First-principles data

Within r2SCAN, Sc on Hf's site next to Sc on Hf's site in monoclinic HfO2 [P21/c] (charge 0, atom: O with 1 O at 1.49 Å, 2 Hf at 2.20 Å and 1 Sc at 2.26 Å, 2.3 Å from the defect) is found to have a QTAIM atomic charge of O in the ground state of -0.74 e and a Bader charge difference Δq of O (defective minus pristine crystal) of 0.55 e.

Within HSE06-D3(BJ)//r2SCAN+rVV10, the reaction O-H* + O-SnBr3* → (O)2SnBr2* + HBr (later ligand exchange; following O-H* + SnBr4 → O-SnBr3* + HBr; the grafted Sn is bonded to one O of the surface) on amorphous SiO2 with 4.1 OH per nm² (1.45 nm² cell) (remark: not checked against measurements; one patch of a glass that a learned potential made) is found to have a net reaction energy to the desorbed, separated products of 1.41 eV, a reaction energy to the adsorbed products, before desorption of 0.98 eV and an energy cost of desorbing the gaseous product from the surface of 0.43 eV.

the surface reaction SiI2(a) → SiI(a) + I(a) on the Si termination of hexagonal MoSi2(10-11) was studied in rev-vdW-DF2, where its breaking I-Si bond distance at the TS equals 2.83 angstrom, its magnitude of the imaginary frequency at the transition state in the rigid-slab approximation equals 8 1/cm, its Bader charge on the adsorbate in the transition state (net) equals -0.32 e and its ZPE(TS) − ZPE(reactant state) equals -0.01 eV.

Y on Nb's site in NbSi2 [P6222] was studied in optB86b-vdW on r2SCAN geometries (remark: not checked against measurements), where its defect formation energy of dissolved Y, chemical potentials fixed by bulk Y and bulk Nb equals 1.47 eV.

Within RPBE on rescaled PBEsol geometries, an unsupported 0.68-nm-thick nanosheet with (111) faces, made of platinum [Fm-3m] (3-atomic-layer slab, ordered F adsorption on the top side at a coverage of 7.5 × 10¹⁴ atoms/cm², conduction along [10-1] at 300 K) (remark: not checked against measurements) is found to have a ballistic electrical conductance per unit transverse length of 12.9 G₀/nm, an area-normalized ballistic conductance of 1.45 ×10¹⁵ S/m², a ballistic conductance per area normalized to the bulk value of 0.720, a conductivity ratio σ/σ_bulk assuming equal, constant relaxation times of 0.586 and a ballistic conductance ratio G/G_clean (same crystallographic direction) of 0.800.

Within HSE06, monoclinic (P21/c) HfO2 with Sc on 12.5% of the cation sites and W on 6.25% of the cation sites (stress-free, one quasi-random Hf26Sc4W2O64 cell) (remark: not checked against measurements) is found to have an average high-frequency dielectric constant ε∞ of 4.37.

Within DD-PBE0 on HSE06 geometries, a pair made of tantalum substituting for zirconium and lanthanum substituting for zirconium in monoclinic zirconium dioxide (charge -1, spin 1/2, about C1 symmetry, nucleus: Zr with 7 O at 2.05 to 2.27 Å, 3.41 Å from the atom with the most spin) (remark: hardly checked against measurements for such a metal; the isotropic part is numerically unsure by about 3 MHz; the isotropic part lacks core polarization) is found to have an isotropic ⁹¹Zr HFCC of -13.0 MHz.

Within r2SCAN+rVV10, the reaction In-O + HF → In-F + H-O of one molecule with one In-O bond in amorphous InGaZnO4 (at one 2.12 Å bond picked for a low transition state, with the attacked In bonded to 6 O, and the leaving O to 1 Zn and 2 In at angles of 116° and 138° to the bond, in the product) (remark: a learned potential made the glass; other bonds change too; the molecule falls apart with no barrier; the attacked bond doesn't fully break) is found to have an attacked-In Bader charge of 1.99 e, a net Bader charge on the departing O of -1.29 e, a net atomic charge of the molecule's F from Bader analysis of -0.81 e and a Bader charge q(H) of the transferred atom of 0.64 e.

An ordered monolayer of the thiol C6H6S (R-SH → RS* + H*, R = phenyl, H* on a surface anion) on clean (110) facet of RuO2 (5.1 molecules/nm², 2 per cell) was studied in optB88-vdW on rev-vdW-DF2 geometries (remark: this kind of calculation missed its lab check; r2SCAN+rVV10's magnetism here may be an artefact; such changes were mostly too negative; noisy by about 0.05 eV; without spin, though the layer may be magnetic), where its work function shift ΔΦ on coating equals -2.04 eV.

Ni_i migration in hafnium diboride [P6/mmm] was studied in HSE06 on r2SCAN geometries (remark: not checked against measurements; a hybrid on so coarse a k-mesh is unreliable in a metal), where its activation energy for migration within the (001) plane equals 2.00 eV.

Within HISS, an O vacancy with added 2 H near the interface of amorphous HfO2 on amorphous InGa3Zn2O8 (1.4 Å into the amorphous InGa3Zn2O8 from interface 1) (remark: one site in one model; shallow levels aren't counted; the passivant doesn't stay bonded at the defect; includes a wider rearrangement of the stack) is found to have an equilibrium charge state over the entire bandgap of amorphous InGa3Zn2O8 of 4 e.

Within r2SCAN, wurtzite AlN alloyed with Li and Si at 4.17% and 8.33% of the cation sites, respectively (fully relaxed, one Al42Si4Li2N48 SQS, uniform switching through the layered hexagonal (P6_3/mmc) structure) (remark: not checked against measurements) is found to have a transition-state energy for polarization switching, relative to the initial polar state of 239.6 meV per formula unit, a relative energy of the reversed state (initial state = 0, dopants not redistributed) of -3.2 meV per formula unit and a c-axis spontaneous polarization, half the polarization change on switching of 135.7 μC cm⁻².

A Zn atom (bonded to 4 O; 3.94 Å from the defect) at an O vacancy (charge +2; the missing O was bonded to 4 Zn; nearest metals Zn at 1.9 Å, Zn at 1.9 Å, Zn at 2.1 Å, Zn at 2.3 Å and Zn at 3.4 Å) in amorphous In-Zn-O with In:Zn = 1:5 was studied in r2SCAN (remark: not checked against measurements; a learned potential made the glass; includes a lasting rearrangement of the glass; without the cell's charged background, about 0.2 eV higher per unit of positive charge; with the core hole its sign may differ), where its initial-state contribution to the Zn 1s binding energy shift from the average over Zn atoms in the defect-free film equals -0.12 eV and its change in the atom's initial-state Zn 1s binding energy on introducing the defect equals 0.05 eV.

An O atom (bonded to 3 In; 2.38 Å from the defect) at interstitial H (charge -1; as H on metal; nearest metals In at 2.0 Å, In at 2.1 Å, In at 2.1 Å, In at 2.4 Å and In at 4.0 Å) in amorphous In-Ga-O with In:Ga = 3:1 was studied in r2SCAN (remark: such values missed their lab check; a learned potential made the glass; usually not the lowest form at this charge), where its ¹⁷O quadrupolar coupling constant C_Q equals 6.00 MHz and its EFG asymmetry parameter η equals 0.29.

the Lu–Pb pair (neutral atoms, isolated) (spin treatment: unrestricted, state: lowest found) was studied in scalar-relativistic r2SCAN, where its ⟨S**2⟩ at r = 1.6 Å equals 0.76, its ⟨S**2⟩ at r = 1.8 Å equals 0.76, its ⟨S**2⟩ at r = 2 Å equals 0.78, its ⟨S**2⟩ at r = 2.2 Å equals 0.81, its ⟨S**2⟩ at r = 2.4 Å equals 0.82 and its ⟨S**2⟩ at r = 2.6 Å equals 3.83.

the reaction SiCl2CH3* → CH3* + SiCl2* on Si-terminated HfSi(210) (axes b < c < a) was studied in harmonic transition-state theory on optB88-vdW//rev-vdW-DF2 (remark: the same calculation in rev-vdW-DF2 missed its lab check on barriers), where its lg(k_fwd/s⁻¹) at 200 °C equals -0.8, its lg(k_fwd/s⁻¹) at 300 °C equals 1.6, its lg(k_fwd/s⁻¹) at 400 °C equals 3.3 and its log₁₀(k_−1/s⁻¹), reverse step, per site with θ = 1 for each reacting adsorbate, T = 300 °C equals 9.8.

the reaction Rh(C2H4)2(acac)* → Rh(C2H4)(acac)* + C2H4* on Rh(111) precovered with 11.4 Al per nm² (1.57 nm² cell, acac: acetylacetonate) was studied in RPBE//rev-vdW-DF2 (remark: the layer has a lower arrangement that the search missed; the barrier may be far too high, as the path may not begin at the reactant's lowest pose; the surface itself rearranges; the search may have missed a lower arrangement of the layer), where its saddle-point energy with respect to the gaseous reactant equals -1.32 eV.

An O atom (neighbours Ga at 1.88 Å (which has 4 O), Zn at 1.92 Å (3 O), In at 2.06 Å (4 O); 2.83 Å from the defect) at an O vacancy (charge +2; the missing O was bonded to 2 In and 1 Zn; nearest metals In at 2.2 Å, In at 2.3 Å, Zn at 2.5 Å, Zn at 2.9 Å and Ga at 3.5 Å) in amorphous oxide with a metal composition of In:Ga:Zn = 2:1:2 was studied in r2SCAN (remark: such values missed their lab check; a learned potential made the glass), where its ¹⁷O quadrupolar coupling constant C_Q equals 6.11 MHz and its EFG asymmetry parameter η equals 0.36.

The recoil ejection of Br from the surface of Br/Cu(110) at a coverage of 2.8 atoms/nm² (3.941 eV Br recoil perpendicular to and away from the surface, outermost site, 2 Br–Cu surface bonds, cell area 0.72 nm², 0 K, one run) was studied in r2SCAN molecular dynamics, where its restoring force on the bromine atom at t = 17.18 fs equals 1.85 eV/Å, its restoring force on the bromine atom at t = 37.69 fs equals 1.74 eV/Å, its restoring force on the bromine atom at t = 62.6 fs equals 1.24 eV/Å, its restoring force on the bromine atom at t = 87.82 fs equals 0.81 eV/Å, its restoring force on the bromine atom at t = 123.06 fs equals 0.37 eV/Å and its restoring force on the bromine atom at t = 158.93 fs equals 0.20 eV/Å.

Within r2SCAN+rVV10, La/W-codoped ZrO2 in the antipolar Pbca phase, 6.25 cation% La and 3.12 cation% W (unstressed, disorder represented by a single Zr29La2WO64 quasirandom cell) is found to have an effective coordination number of oxygen of 3.3 and a mean bond distance of O to its bonded neighbours of 2.144 angstrom.

Within r2SCAN with semicore states, an O atom (bonded to 2 In and 2 Zn at 1.95 to 2.44 Å) in amorphous In-Zn oxide (In:Zn = 2:1) (defect-free, quenched sample 8) (remark: such values missed their lab check; a learned potential made the glass) is found to have a ¹⁷O quadrupolar coupling constant C_Q of 1.95 MHz.

Vacancy-mediated germanium diffusion in diniobium nitride [P-31m] (Nb-site substitutional–vacancy pair, vacancy also on the Nb site) was studied in PBEsol on r2SCAN geometries (remark: not checked against measurements; activation energies built on it missed their lab check), where its activation energy for migration within the (001) plane equals 3.27 eV, its upper bound on the migration barrier for three-dimensional diffusion equals 3.27 eV and its highest transition-state energy among the impurity hops, referenced to the ground-state impurity–vacancy complex equals 0.73 eV.

Within optB88-vdW//rev-vdW-DF2, the reaction acac* → CH3CCHC(CH3)O* + O* on Al/Cu-terminated η2-CuAl(001) (axes b < c < a) (acac: acetylacetonate) (remark: not checked against measurements) is found to have a reaction energy with each species adsorbed separately of -0.67 eV.

Within LAK on r2SCAN geometries, a Zn atom (bonded to 4 O; 3.93 Å from the defect) at an O vacancy holding two H (charge 0; as two H on metals; the missing O was bonded to 4 Zn; nearest metals Zn at 1.6 Å, Zn at 2.1 Å, Zn at 2.1 Å, Zn at 2.7 Å and Zn at 3.5 Å) in amorphous Ga-Zn oxide (Ga:Zn = 1:5) (remark: such values missed their lab check; a learned potential made the glass; includes a lasting rearrangement of the glass) is found to have a zinc-67 quadrupolar coupling C_Q of -23.4 MHz.